Computed values

[HSE06 ΔSCF on r2SCAN+rVV10 geometries] α-cristobalite SiO2(101) surface with 4.9 single silanol groups per nm², C atom (in C9H21O3Ti; bonded to H, O and 2 C; one of 3 alike) of the adsorbed product of the step O-SiMe3* + Ti(OiPr)4 → O-Ti(OiPr)3* + SiMe3(OiPr) (earlier: SiMe3(NMe2) binds at O-H and loses NMe2 as HNMe2), 0.61 nm⁻² coverage (remark: not checked against measurements; the product may have lower forms): core-level C 1s binding-energy shift (relative to C bonded to H, O and 2 C in gaseous Ti(OiPr)4) = 0.40 eV